Computed values

Compound	Symmetry	Functional	Remark	net spin moment [μ_B/atom]
KNbCl6	R3	r2SCAN+rVV10	-	0.00
ThIrAl2Si	I4mm	r²SCAN	-	0.00
Rb2CeBr5	Pnma, no. 62	r2SCAN+U	the magnetic order is undecided	0.12
ScPtAl2	Cmcm, no. 63	r²SCAN	-	0.00
LiNi5Si2	P4/mmm, no. 123	LDA	-	0.00
CaMnGe	Amm2, no. 38	r²SCAN	-	0.00
Lu2Mo2Ni15	R-3m, no. 166	r²SCAN	-	0.28
spinel cobalt(II,III) oxide	-	r²SCAN	-	0.00
Ni3Be4	P42/mnm	r²SCAN	-	0.00
KHg2TiF6	P-1	r2SCAN+U	-	0.00
Ni3Cl8	P-3m1	r²SCAN	-	0.00
Li5MnN4	I-42m	r²SCAN	-	0.00
BaLaTe2	R-3m	GGA-PBE	-	0.00
InGaTe5	I-4, no. 82	r2SCAN+rVV10	-	0.00
KFeBr3	Pnma, no. 62	r2SCAN+rVV10	-	0.00
BaSeF	C2/m, no. 12	r2SCAN+rVV10	-	0.00